Computed values

compound & system & theory & remark & result \\
\hline
bilayer of a-Al2O3 on top of a-InGa3Zn2O8 & O atom (bonded to 1 H at 0.99 Å, 1 Al at 1.79 Å and 1 Ga at 2.04 Å; bonded to the added H; 0.8 Å into the amorphous InGa3Zn2O8 from the interface) at interstitial H (charge +1; 1.6 Å into the amorphous InGa3Zn2O8 from the interface) in a stack & HSE06 ΔSCF & atoms' shifts narrowly missed their lab check; one small model of the interface & O 1s binding energy shift relative to the average inside the defect-free amorphous InGa3Zn2O8 1.44 eV \\
m-HfO2(010) between Pt(111) electrodes & O atom (bonded to 4 Hf at 2.14 to 2.25 Å; 3.6 Å from the defect's centre; 4.2 Å into the monoclinic HfO2(010) from the electrode's outer plane) at F on O's site (2.4 Å into the monoclinic HfO2(010) from the electrode's outer plane) in a stack & PBEsol ΔSCF on r2SCAN geometries & atoms' shifts narrowly missed their lab check; one small model of the interface & ΔE_B(O 1s) relative to the same atom in the defect-free system 0.16 eV; ΔE_B^initial(O 1s) vs. the same atom without the defect 0.13 eV; ΔE_B^final(O 1s), screening term only, vs. the same atom without the defect 0.03 eV \\
bare amorphous InGaZnO4 & surface O atom (bonded to Ga and In, and to In of the adsorbate; 0.1 Å below the adsorbate-free surface's top heavy atom) beside adsorbed InCp (with a ligand detached from its metal), coverage 0.86 per nm² & PBEsol ΔSCF on r2SCAN+rVV10 geometries & its lab check passed, but had no case like this; one small patch, and a learned potential made the glass; partly dissociated, with a bond stretched by over 18% & O 1s core-level shift with respect to the substrate line 0.28 eV \\
cubic Y2O3 & Ge_Y–Zr_Y pair, charge 0, on the Y site with 6 O at 2.28 Å and the Y site with 6 O at 2.25 to 2.33 Å, atom: O with 1 Zr at 2.10 Å and 2 Y at 2.20 to 2.21 Å, 2.1 Å from the defect & r2SCAN ΔSCF & such values missed their lab check & O 1s binding energy shift with respect to the pristine bulk -0.36 eV; initial-state term of ΔE_B(O 1s) (defective minus perfect crystal) -0.18 eV; screening contribution to the O 1s binding-energy shift with respect to the pristine crystal -0.18 eV \\
hydroxylated α-Al2O3(0001), with 15.3 bridging OH per nm² & O atom (in C4H10AlO4; bonded to 2 O) of the adsorbed product of the step O-AlMe(OiPr)* + O3 → O-Al(OiPr)(OOOMe)* (earlier: AlMe2(OiPr) monomer binds at O-H and loses Me as CH4), coverage 0.73 per nm² & PBEsol ΔSCF on r2SCAN+rVV10 geometries & not checked against measurements; the product may have lower forms; less sure, as electrons probably drifted into a level that the hole pulls down & O 1s XPS binding-energy shift relative to O bonded to 2 O in O3 gas -8.52 eV \\
bare Pt(111) & O atom (bonded to H and C; donating an H bond to O) of intact adsorbed acetylacetone (enol), coverage 0.94 per nm² & PBEsol ΔSCF on r2SCAN+rVV10 geometries & not checked against measurements & core-level O 1s binding-energy shift (relative to O bonded to H and C in gaseous Hacac, after adding the adsorbate-free surface's work function) -0.69 eV \\
bilayer of a-HfO2 on top of a-InGaZnO4 & O atom (bonded to 1 In at 2.07 Å, 1 Hf at 2.07 Å and 2 Zn at 2.18 to 2.25 Å; bonded to the added Hf; 2.5 Å into the amorphous InGaZnO4 from the interface) at Hf on Ga's site with added H (charge +2; 2.3 Å into the amorphous InGaZnO4 from the interface) in a stack & PBEsol ΔSCF on HSE06 geometries & atoms' shifts narrowly missed their lab check; one small model of the interface; includes a wider rearrangement of the stack & ΔE_B(O 1s) relative to the same atom in the defect-free system 0.73 eV; ΔE_B^initial(O 1s) vs. the same atom without the defect 0.88 eV; ΔE_B^final(O 1s), screening term only, vs. the same atom without the defect -0.15 eV \\
amorphous indium zinc oxide with an atomic In:Zn ratio of 1:2 & O atom (neighbours Zn at 1.90 Å (which has 5 O), Zn at 1.99 Å (5 O), In at 2.12 Å (6 O), In at 2.27 Å (5 O)), pristine, quenched model 7 & r2SCAN ΔSCF & not checked against measurements; a learned potential made the glass & O 1s chemical shift in binding energy, referenced to the average of all O sites in the defect-free film 0.01 eV \\
Cl:Si0.5Ge0.5(100)-(2×1) with both atoms of every dimer singly Cl-terminated & O atom (in O3Ru; bonded to Ru, and to 2 Si of the surface) of reacted RuO4 (split into O2Ru (on Ge and Si), O (on Ge and Si) and O (on Si)), at a coverage of 0.82/nm² & PBEsol ΔSCF on r2SCAN+rVV10 geometries & not checked against measurements; one random arrangement of the alloy; other products may be lower & ΔBE(O 1s) vs. O bonded to Ru in RuO4(g) -1.51 eV \\
amorphous indium gallium oxide with an atomic In:Ga ratio of 3:1 & O atom (neighbours In at 2.10 Å (which has 5 O), In at 2.13 Å (6 O), In at 2.14 Å (5 O); 2.3 Å from the defect) at interstitial H (charge -1; as H on metal; nearest metals Ga at 1.6 Å, In at 2.3 Å, In at 3.0 Å, Ga at 3.4 Å and In at 3.5 Å) & HSE06 ΔSCF on r2SCAN geometries & not checked against measurements; a learned potential made the glass; usually not the lowest form at this charge; includes a lasting rearrangement of the glass; without the cell's charged background, about 0.2 eV higher per unit of positive charge & O 1s chemical shift in binding energy, referenced to the average of all O sites in the defect-free film -1.01 eV \\
bilayer of a-Al2O3 on top of a-InGaZn4O7 & O atom (bonded to 3 Al at 1.80 to 1.90 Å; 1.9 Å from the defect's centre; 3.8 Å into the amorphous Al2O3 from the interface) at an O vacancy (charge +2; 5.1 Å into the amorphous Al2O3 from the interface) in a stack & r2SCAN ΔSCF on HSE06 geometries & atoms' shifts narrowly missed their lab check; one small model of the interface; includes a wider rearrangement of the stack & O 1s binding energy shift relative to the average inside the defect-free amorphous Al2O3 2.02 eV \\
amorphous In-Ga oxide (In:Ga = 1:2) & O atom (neighbours Ga at 1.85 Å (which has 4 O), In at 2.10 Å (5 O), In at 2.16 Å (5 O)), defect-free, quenched sample 5 & LAK ΔSCF on r2SCAN geometries & not checked against measurements; a learned potential made the glass & O 1s chemical shift in binding energy, referenced to the average of all O sites in the defect-free film 0.27 eV \\